DFT results

compound & symmetry & system & functional & MLIP migration energy for vacancy-mediated H diffusion along the most favorable pathway [eV] \\
\hline
Ca2H3I & P-3m1 & ion: H, by: vacancy, directions: 1 & a learned potential (on structures that it relaxed and DFT didn't) & 0.10 \\